First-principles data

orthorhombic HfZrN2 in No. 43 by r2SCAN (remark: doubtful: it includes the strain energy of another functional's geometry) -> energy difference ΔE with respect to the P-6m2 ordered configuration 0.945 meV per atom
Ni4SeTe3 in P-3m1, P-3m1 order with 50% unlike pairs by r2SCAN (remark: doubtful: it includes the strain energy of another functional's geometry) -> energy difference ΔE with respect to the P-6m2 ordered configuration -0.828 meV per atom
orthorhombic LiPb in No. 59 by PBEsol (remark: doubtful) -> energy difference ΔE with respect to the P-6m2 ordered configuration 16.86 meV per atom
trigonal ZrWAlC in No. 164, P3m1 ordered phase, 0% dissimilar pairs by PBE (remark: doubtful: it includes the strain energy of another functional's geometry) -> energy difference ΔE with respect to the P-6m2 ordered configuration 37.10 meV per atom
trigonal WSSe in No. 164, P-3m1 ordered phase, 0% dissimilar pairs by PBE+D3(BJ) -> energy difference ΔE with respect to the P-6m2 ordered configuration 0.068 meV per atom